We ran r²SCAN on RbKPdTeO5 (P-1) and found that its weighted surface energy γ̄ (Wulff shape) is 0.43 J/m^2, its fractional area of the dominant set of symmetry-equivalent faces on the Wulff polyhedron is 33 %, its Wulff shape flatness is 1.16, its elongation of the equilibrium morphology is 2.29, its equilibrium crystal shape (ECS) sphericity Ψ is 0.80 and its 5 nm particle formation energy is -1.265 eV per atom.
We ran r²SCAN on KHf2TiN4 (R-3m) and found that its weighted surface energy γ̄ (Wulff shape) is 0.94 J/m^2, its fractional area of the dominant set of symmetry-equivalent faces on the Wulff polyhedron is 65 %, its Wulff shape flatness is 1.81, its elongation of the equilibrium morphology is 1, its equilibrium crystal shape (ECS) sphericity Ψ is 0.80 and its 5 nm particle formation energy is -1.503 eV per atom.
When CeNb2C3 (P-3m1) is calculated with r²SCAN, the weighted surface energy γ̄ (Wulff shape) is 1.28 J/m^2, the fractional area of the dominant set of symmetry-equivalent faces on the Wulff polyhedron is 100 %, the Wulff shape flatness is 1, the elongation of the equilibrium morphology is 1.04, the equilibrium crystal shape (ECS) sphericity Ψ is 0.81 and the 5 nm particle formation energy is -0.385 eV per atom.
We ran r2SCAN+rVV10 on Cs2Mg15H32 (C2/m) and found that its weighted surface energy γ̄ (Wulff shape) is 0.28 J/m^2, its fractional area of the dominant set of symmetry-equivalent faces on the Wulff polyhedron is 64 %, its Wulff shape flatness is 3.19, its elongation of the equilibrium morphology is 1.06, its equilibrium crystal shape (ECS) sphericity Ψ is 0.70 and its 5 nm particle formation energy is -0.233 eV per atom.
When Rb2Mg5B4N8 (C2/c) is calculated with r²SCAN, the weighted surface energy γ̄ (Wulff shape) is 0.38 J/m^2, the fractional area of the dominant set of symmetry-equivalent faces on the Wulff polyhedron is 63 %, the Wulff shape flatness is 3.73 and the 5 nm particle formation energy is -0.899 eV per atom.
When Li3Zn4GaAl2Si10S10 (C2/m) is calculated with r2SCAN+rVV10, the weighted surface energy γ̄ (Wulff shape) is 0.61 J/m^2, the fractional area of the dominant set of symmetry-equivalent faces on the Wulff polyhedron is 60 %, the Wulff shape flatness is 2.77 and the 5 nm particle formation energy is -0.642 eV per atom.
When Sc2Pt11Bi4 (Amm2) is calculated with r²SCAN, the weighted surface energy γ̄ (Wulff shape) is 0.63 J/m^2, the fractional area of the dominant set of symmetry-equivalent faces on the Wulff polyhedron is 66 %, the Wulff shape flatness is 4.27, the elongation of the equilibrium morphology is 1.02, the equilibrium crystal shape (ECS) sphericity Ψ is 0.67 and the 5 nm particle formation energy is -0.486 eV per atom.
We ran r²SCAN on BaCu2O4 (Pnma) and found that its weighted surface energy γ̄ (Wulff shape) is 0.50 J/m^2, its fractional area of the dominant set of symmetry-equivalent faces on the Wulff polyhedron is 44 %, its Wulff shape flatness is 1.2, its elongation of the equilibrium morphology is 3.04, its equilibrium crystal shape (ECS) sphericity Ψ is 0.73 and its 5 nm particle formation energy is -1.332 eV per atom.
We ran r²SCAN on Sc6Sn2B (Fm-3m) (face: (1 0 0)) and found that its weighted surface energy γ̄ (Wulff shape) is 1.10 J/m^2, its Wulff shape flatness is 1, its elongation of the equilibrium morphology is 1, its equilibrium crystal shape (ECS) sphericity Ψ is 0.91, its 5 nm particle formation energy is -0.400 eV per atom and its {100} Wulff area fraction is 17 %.
When Rb3W2O8 (C2/m) is calculated with r²SCAN, the weighted surface energy γ̄ (Wulff shape) is 0.25 J/m^2, the fractional area of the dominant set of symmetry-equivalent faces on the Wulff polyhedron is 27 %, the Wulff shape flatness is 1.11, the elongation of the equilibrium morphology is 1.01 and the 5 nm particle formation energy is -2.147 eV per atom.
We ran r2SCAN+rVV10 on BaHg3ZnTe5 (P2_12_12_1) and found that its weighted surface energy γ̄ (Wulff shape) is 0.35 J/m^2, its fractional area of the dominant set of symmetry-equivalent faces on the Wulff polyhedron is 28 %, its Wulff shape flatness is 1, its elongation of the equilibrium morphology is 1.01, its equilibrium crystal shape (ECS) sphericity Ψ is 0.94 and its 5 nm particle formation energy is -0.499 eV per atom.
When CsSc5Hf2Se6S6 (C2/m) is calculated with r2SCAN+rVV10, the weighted surface energy γ̄ (Wulff shape) is 0.41 J/m^2, the fractional area of the dominant set of symmetry-equivalent faces on the Wulff polyhedron is 52 %, the Wulff shape flatness is 2.27, the elongation of the equilibrium morphology is 1.09, the equilibrium crystal shape (ECS) sphericity Ψ is 0.79 and the 5 nm particle formation energy is -1.847 eV per atom.
When SnV16S24 (P-1) is calculated with r²SCAN, the weighted surface energy γ̄ (Wulff shape) is 0.27 J/m^2, the fractional area of the dominant set of symmetry-equivalent faces on the Wulff polyhedron is 69 %, the Wulff shape flatness is 3.69, the elongation of the equilibrium morphology is 1.6, the equilibrium crystal shape (ECS) sphericity Ψ is 0.61 and the 5 nm particle formation energy is -1.146 eV per atom.
We ran r²SCAN on Sc6B8NF (R3m) and found that its weighted surface energy γ̄ (Wulff shape) is 0.75 J/m^2, its fractional area of the dominant set of symmetry-equivalent faces on the Wulff polyhedron is 78 %, its Wulff shape flatness is 7.14, its elongation of the equilibrium morphology is 1, its equilibrium crystal shape (ECS) sphericity Ψ is 0.53 and its 5 nm particle formation energy is -1.154 eV per atom.
When NpB6O12 (R-3) is calculated with r²SCAN (remark: with most of the surface rearranged), the weighted surface energy γ̄ (Wulff shape) is 0.42 J/m^2, the fractional area of the dominant set of symmetry-equivalent faces on the Wulff polyhedron is 52 %, the Wulff shape flatness is 1.04, the elongation of the equilibrium morphology is 1, the equilibrium crystal shape (ECS) sphericity Ψ is 0.90 and the 5 nm particle formation energy is -2.525 eV per atom.
When CsCa3Nb8O16 (P2/c) is calculated with r²SCAN, the weighted surface energy γ̄ (Wulff shape) is 0.72 J/m^2, the fractional area of the dominant set of symmetry-equivalent faces on the Wulff polyhedron is 69 %, the Wulff shape flatness is 4.03, the elongation of the equilibrium morphology is 1.05, the equilibrium crystal shape (ECS) sphericity Ψ is 0.65 and the 5 nm particle formation energy is -2.715 eV per atom.